First-principles data

| formula | space group | functional | result |
|---|---|---|---|
| ZnVO₃ | P1̄ | r2SCAN+U | formation enthalpy -2.1 eV/atom |
| Cu₇Sn | Fm3̄m | DFT (r2SCAN) | average Bader volume of Cu 12.3 Å^3; average Bader volume of Sn 16.2 Å^3 |
| RbAgNpCl₆ | P3̄1c | r2SCAN+rVV10 | theoretical minimum vertical gap between the valence and conduction bands 1.45 eV; theoretical band gap including spin-orbit coupling 1.39 eV |
| TlPuBr₅ | C2/c | r2SCAN+rVV10 shifted to the HSE06 gap | principal index of refraction at λ = 589 nm with vibration direction 31° from c 2.37; n_b(589 nm) 2.53; refractive index at 589 nm in a direction 55° from the a axis 2.56 |
| C8H2Ag5N5O9 | P-1 | r2SCAN+rVV10 | Pugh's ratio B/G 3.35; longitudinal acoustic velocity 3.67 km s⁻¹; transverse wave speed c_T 1.70 km s⁻¹; average elastic wave velocity v_m 1.91 km s⁻¹; characteristic Debye temperature Θ 249 K; κ_ph,min 0.75 W/(m K) |
| SrZnAsF | P4/nmm | DFT (r2SCAN) | Pugh's ratio B/G 1.75; longitudinal acoustic velocity 4.46 km s⁻¹; transverse wave speed c_T 2.54 km s⁻¹; average elastic wave velocity v_m 2.82 km s⁻¹; characteristic Debye temperature Θ 314 K; κ_ph,min 0.74 W/(m K) |
| Y₆Ge₂SbTe₃ | C2/m | r2SCAN+rVV10 | unscreened plasma energy of the conduction electrons 2.98 eV; minimum Drude plasma frequency over polarization directions 2.72 eV; first (lowest) plasmon energy 0.81 eV; threshold photon energy ħω_ib for interband absorption 0.92 eV; transparency bandwidth above the plasmon resonance 0.12 eV; fraction of incident sunlight absorbed by an opaque specimen 63 % |
| Zr₂CuGe | P2₁/m | DFT (r2SCAN) | plasma frequency ω_p 3.26 eV; Fermi velocity v_F (rms) 3.17 ×10⁵ m/s; ρ_0 × λ 15.6 ×10⁻¹⁶ Ω m²; lowest free-carrier plasma energy 2.26 eV; ħω_p (max) 4.07 eV; ρλ product along the best axis 10.5 ×10⁻¹⁶ Ω m² |
| MgAu₃ | I4/mmm | DFT (r2SCAN) | average Bader charge of Mg 1.65 e; average Bader charge of Au -0.55 e |
| Ni₂CoO₂(BO₃) ludwigite | - | r2SCAN+U | theoretical band gap 2.0 eV |
| C₁₅H₁₃IN₂OS | P1̄ | r2SCAN+rVV10 | electron effective mass along a direction 13° from [100] 2.8 m₀; electron effective mass m_e* at 14° from c 5.6 m₀; effective mass of electrons (8° from the normal to the a–c plane) 22 m₀ |
| TaNbAuZn | Cmm2 | DFT (r2SCAN) | average Bader volume of Ta 17.6 Å^3; average Bader volume of Nb 16.0 Å^3; average Bader volume of Au 19.6 Å^3; average Bader volume of Zn 13.9 Å^3 |
| ScNiGa₃ | Pnma | DFT (r2SCAN) | plasma frequency ω_p 3.58 eV; Fermi velocity v_F (rms) 4.46 ×10⁵ m/s; ρ_0 × λ 17.9 ×10⁻¹⁶ Ω m²; lowest free-carrier plasma energy 2.33 eV; ħω_p (max) 4.94 eV; ρλ product along the best axis 9.79 ×10⁻¹⁶ Ω m² |
| Sc₅TiAl₆ | Immm | DFT (r2SCAN) | average Bader charge of Sc 1.27 e; average Bader charge of Ti 0.77 e; average Bader charge of Al -1.18 e |
| TlIF₄ | C2/c | DFT (r2SCAN) | theoretical minimum vertical gap between the valence and conduction bands 3.39 eV; theoretical band gap including spin-orbit coupling 3.24 eV |
| Mn₅GaS₈ | F4̄3m | DFT (r2SCAN) | unscreened plasma energy of the conduction electrons 1.84 eV; first (lowest) plasmon energy 1.19 eV; transparency bandwidth above the plasmon resonance 0.00 eV; fraction of incident sunlight absorbed by an opaque specimen 68 %; VLT (10 nm film) 61 %; mean imaginary dielectric constant ε₂ due to interband transitions at wavelengths of 800 to 2500 nm 11 |
| CuCoPu2O8 | Cmmm | r2SCAN+U shifted to the HSE06 gap | optical absorption edge at 10 μm⁻¹ (direct transitions only) 1.91 eV; ideal solar cell efficiency for a 0.5 μm thick absorber with direct absorption only 23.2 % |
| CuClF₂ | P1̄ | r2SCAN+rVV10 | VBM offset between the two spin channels 0.01 eV; fully spin-polarised energy range at the bottom of the conduction band 0.89 eV |
| Y₃Ag₄Al₂ | C2/m | DFT (r2SCAN) | mean atomic volume 22 Å3/atom |
| cupromolybdite (Cu₃Mo₂O₉) | - | hybrid DFT (HSE06) | theoretical minimum vertical gap between the valence and conduction bands 3.47 eV |
| As₂TeSeI₂ | Pm | r2SCAN+rVV10 | NN As–Se separation 2.51 Å; NN As–Te separation 2.70 Å; NN As–I separation 3.00 Å |
| La₄PtTe₃ | Cmmm | r2SCAN+rVV10 | ε_2^inter(0.5 eV) 35; ε_2^inter(0.75 eV) 21; ε_2^inter(1 eV) 10; ε_2^inter(1.25 eV) 7.7; ε_2^inter(1.5 eV) 7.9; ε_2^inter(2 eV) 3.8 |
| PbCuF₄ | I4/mcm | DFT (r2SCAN) | DOS effective mass m_d* of the conduction band 4.5 m₀; 300 K effective density of conduction-band states N_C 2.4e+20 cm^-3; energy separation to the next conduction band of the same spin 0.01 eV; hole effective mass 2.4 m₀; DOS effective mass m*_DOS (holes) 2.1 m₀; N_v at 300 K 7.8e+19 cm^-3 |
| La3Mg4Sn4 | Immm | DFT (r2SCAN) | La 5d contribution to N(E_F) in states per eV per La atom 0.80; La 4f contribution to N(E_F) in states per eV per La atom 0.079; Sn 5s contribution to N(E_F) in states per eV per Sn atom 0.026; Sn 5p contribution to N(E_F) in states per eV per Sn atom 0.16 |
| ordered BaZr₀.₅Ti₀.₅O₃ | Fm3̄m | DFT (r2SCAN) | pressure derivative of the band gap 17.7 meV/GPa; theoretical band-gap deformation potential dE_g/d ln V -3.04 eV; theoretical rate of change of the minimum vertical gap with the natural logarithm of volume -3.04 eV; incompressibility K 172 GPa |
| YMg₂Au | Cmcm | DFT (r2SCAN) | electric field gradient V_zz at Y 6.26 ×10²¹ V/m²; asymmetry parameter of the electric field gradient at Y 0.24; electric field gradient V_zz at Mg -0.81 ×10²¹ V/m²; asymmetry parameter of the electric field gradient at Mg 0.76; magnitude of C_Q(Mg) 3.88 MHz; highest pure quadrupole resonance frequency of magnesium 1.07 MHz |
| CaMg₂Au₄In | R3̄m | DFT (r2SCAN) | mean atomic volume 20 Å3/atom |
| FeCo₃Al₄ | P4/mmm | DFT (r2SCAN) | ε_2^inter(3 eV) 9.6; ε_2^inter(5 eV) 10 |
| ScZrCo₂ | P4/mmm | DFT (r2SCAN) | bulk modulus B 121 GPa |
| SrRh₆Sn₆ | Immm | DFT (r2SCAN) | elastic stiffness constant C44 61.7 GPa; elastic stiffness constant C55 80.0 GPa; elastic stiffness constant C66 59.2 GPa |
| Gd(SO₃)F | P2₁/m | r2SCAN shifted to the HSE06 gap | n(0) 1.60; high-frequency dielectric constant 2.57; refractive index at 589 nm 1.61; birefringence Δn at long wavelengths 0.130; birefringence at a wavelength of 589 nm 0.137; V-number 67 |
| CuAl | P6̄m2 | DFT (r2SCAN) | electric field gradient V_zz at Cu 0.61 ×10²¹ V/m²; asymmetry parameter of the electric field gradient at Cu 0.00; magnitude of C_Q(Cu) 3.23 MHz; highest pure quadrupole resonance frequency of copper 1.62 MHz; electric field gradient V_zz at Al -1.15 ×10²¹ V/m²; asymmetry parameter of the electric field gradient at Al 0.00 |